Calculated properties

According to ωB97X-D3(BJ), the gas-phase ligand exchange WH3(O)Cl + SiH4 → WH4(O) + SiH3Cl has a new W–H bond length in the first product of 1.78 Å, a Mayer's bond order for the new tungsten-hydrogen bond in the first-listed product of 0.95, a net atomic charge of W in the first product by Hirshfeld partitioning of 0.59 e, a length of the newly formed Si–Cl bond in the second product of 2.05 Å, a Si-Cl Mayer BO (bond formed, product 2) of 1.13 and a net charge on Si in the second product from Hirshfeld population analysis of 0.34 e.
According to rev-vdW-DF2, the reaction SiI* + H* → HI* + Si* on Si/Ti-terminated Ti5Si3(0001) (remark: this method missed its lab check; the program warned about an electronic state; a much lower path may exist; the path's real top is probably higher; only an estimate, as no saddle converged) has an energy barrier measured from the isolated adsorbed reactants of 2.66 eV.
At the LAK on r2SCAN geometries level, an O atom (bonded to 2 In and 1 Zn at 1.98 to 2.27 Å) in amorphous In-Zn oxide (In:Zn = 2:1) (defect-free, quenched sample 3) (remark: such values missed their lab check; a learned potential made the glass) shows a ¹⁷O quadrupole coupling C_Q (eQV_zz/h) of 1.65 MHz.
At the RPBE//rev-vdW-DF2 level, Ir(CH2CCH2) adsorbed on Ir(111) precovered with 5.8 N per nm² (1.03 nm² cell) (remark: the same calculation in rev-vdW-DF2 missed its lab check on clean surfaces) shows a formation energy relative to Ir(s), CH₄(g) and H₂(g) of 5.34 eV and a ΔE_ads relative to the clean surface (positive = weaker adsorption) of 0.61 eV.
At the binary-encounter-Bethe (BEB) theory on Hartree-Fock orbitals with an ωB97M-V threshold level, gaseous AlMeCl (name: chloro(methyl)aluminium) (remark: this method missed its lab check) shows a total electron-impact ionization cross section at the peak of 9.50 Å².
At the ωB97M-V/SMD//B3LYP-D4 level, the aqueous cleavage of the In-O bond of InF2(H2O)-OIn(OH)2(H2O) (a cluster model of In2O3) by H2O2 (keeping its O-O bond) (3 further explicit waters, etchant at 1 mol/L, a path on which the metal first binds the new group) (remark: this method missed its lab check; the change with temperature is unreliable; a structure keeps a stray imaginary mode; the metal has fewer neighbors than in many solids, so may react far more easily than its film; the metal may hold too few waters; ωB97M-V's barriers on metals are below measured ones; forms with a further bridge, which can be much lower, were left out) shows a maximum Gibbs energy rise from the reactants or any minimum to a later transition state at 80 °C of 45.2 kJ mol⁻¹ and a log10 of the Eyring rate constant per bond (s⁻¹) at 80 °C and 1 M etchant of 6.2.
At the r2SCAN-D4/SMD//B3LYP-D4 level, SiGe etching by aqueous HF₂⁻ plus NH₄⁺ (cluster Ge(OH)₃-SiH₃, Ge-Si bond broken) (3 further explicit waters, etchant at 1 mol/L, its parts already together, associative path) (remark: this method missed its lab check; ωB97M-V's barriers for Ge and SiGe are far above those from measured etch rates) shows a maximum Gibbs energy rise from the reactants or any minimum to a later transition state at 25 °C of 147.9 kJ mol⁻¹ and a log₁₀(k_TST/s⁻¹) per bond (25 °C, [preassociated etchant] = 1 M) of -13.1.
At the r2SCAN level, Pd at the Ru(0001)/TiN(111) coincidence interface with Ti-terminated TiN (one solute atom per 1.01 nm², matched at 16:13 surface cells, rotated by 13.9°, TiN strained by 0.3% and 0.3%) (remark: this method missed its lab check; an idealized interface, with no sites tried inside the TiN; the conductor would break within itself first) shows a Rice-Wang change in work of separation per solute atom, solute on the Ru fracture surface (negative if embrittling) of -0.22 eV and a Δ(2γ_int), solute on the Ru fracture surface of -0.03 J m⁻².
According to r2SCAN, Cl on C's site next to vanadium (V, which isn't a vacancy) on Si's site in 4H-SiC (space group P63mc) (on the quasi-cubic site of C and the quasi-cubic site of Si, net spin 1 μB at charge +3 and 2 μB at charge +2) has a generalized coordinate change ΔQ, charge states +3/+2 of 1.28 amu^½ Å and a largest atomic displacement between the +3 and +2 charge states of 0.16 Å.
At the HSE06 level, a fluorine–vacancy defect pair (F(O)–V(In)) in c-In₂O₃ (on the In site with 6 O neighbours at a mean 2.19 Å, net spin 2 μB at charge +2 and 1 μB at charge +1) (remark: the same atoms are lower as another defect) shows a trap level E_t − E_v (2+/+) of 0.60 eV and a trap depth E_c − E_t (2+/+) of 2.01 eV.
At the r2SCAN on HSE06 geometries level, a vanadium-for-titanium substitution in tetragonal TiSrO₃ (charge -1, spin 1, about C1 symmetry, nucleus: V with 6 O at 1.96 to 2.03 Å, part of the defect and with the most spin) (remark: some of the distortion may be the host's own) shows a spin density integrated over the atom's Voronoi cell of 1.585 electrons.
At the optB88-vdW//rev-vdW-DF2 level, the dissociation of adsorbed MoO₂F₂ into adsorbed MoOF₂ and O on B-precovered Mo(110) (23.2 B atoms per nm²) (1.12 nm² cell) (remark: the same calculation in rev-vdW-DF2 missed its lab check on clean surfaces' barriers) shows an activation barrier relative to the adsorbed reactant of 0.68 eV.
At the r2SCAN+rVV10//rev-vdW-DF2 level, the sublimation 1/2 Zn2(C7H21N2SSi2)2(Me)2(s) → ZnC8H24N2SSi2(g) (C7H21N2SSi2 has SMILES C[S+]([N-][Si](C)(C)C)[N-][Si](C)(C)C) (molecular crystal, space group P21/c, 4 formula units per primitive cell) (remark: the same calculation in rev-vdW-DF2 missed its lab check on differences between like compounds) shows a static sublimation energy without vibrational contributions of 122.2 kJ mol⁻¹ and an enthalpy of sublimation at 298 K, estimated as the static sublimation energy minus 2RT of 117.2 kJ mol⁻¹.
At the r2SCAN level, a Zn atom (bonded to 4 O; 2.58 Å from the defect) at interstitial H (charge -1; as a hydroxyl; nearest metals Ga at 2.5 Å, Zn at 2.6 Å, Ga at 2.7 Å, Zn at 2.7 Å and Zn at 2.9 Å) in gallium zinc oxide (amorphous, 2 Ga per 1 Zn) (remark: not checked against measurements; a learned potential made the glass; metals trap two of the electrons; includes a lasting rearrangement of the glass; without the cell's charged background, about 0.2 eV higher per unit of positive charge; with the core hole its sign may differ) shows an initial-state chemical shift of the Zn 1s binding energy from its mean in the defect-free film of -0.49 eV and an initial-state Zn 1s core-level shift (CLS) from the same atom's binding energy in the pristine structure of -0.07 eV.
According to r2SCAN+rVV10 on rev-vdW-DF2 geometries, an ordered monolayer of the sulfonic acid C4H10O3S (R-SO3H → RSO3* + H*, R = butyl, H* on a surface anion) on pristine RuO₂(110) (remark: not checked against measurements; r2SCAN+rVV10's magnetism here may be an artefact; a small difference, which magnifies errors; at one density or more, not every molecule is bonded to the surface; at one density or more, without spin, though the layer may be magnetic) has a reaction energy ΔE_r per molecule inserted into the monolayer (from 3.40 to 5.10 molecules/nm², negative if downhill) of -0.8 eV.
At the PBEsol ΔSCF on r2SCAN geometries level, an added F atom (bonded to 1 Al at 1.95 Å and 2 Hf at 2.28 to 2.30 Å; 1.8 Å into the amorphous HfO2 from the electrode's outer plane) at F on O's site (1.8 Å into the amorphous HfO2 from the electrode's outer plane) in a stack of amorphous HfO₂ layer between (001)-oriented Ti₃AlC electrodes (remark: atoms' shifts narrowly missed their lab check; one small model of the interface; the stack's own moments are left out; the oxide's binding energies are probably too high) shows a F 1s CEBE (zero at E_F, scale calibrated to one measured line) of 686.51 eV.